DFT-r2SCAN run on GaCoMn (space group P-3m1) finished: Wulff-shape surface energy Σγ_hkl A_hkl/ΣA_hkl = 1.686 J/m^2, Wulff shape flatness = 1.22, elongation ratio of the Wulff shape = 1, ECS sphericity = 0.94, energy of formation of a 5 nm nanocrystal = -0.060 eV/atom
DFT-r2SCAN run on ScMn2O4 (space group Imma) finished: average volume per atom = 11.6 Å3/atom
DFT-r2SCAN run on Al4Ag4Sr3 (space group Immm), neutral Sr vacancy finished: M_tot(with vacancy) − M_tot(pristine) = 0.00 μB
r2SCAN+rVV10 run on Sc4BiS2 (space group Cmcm) finished: bulk modulus B = 90 GPa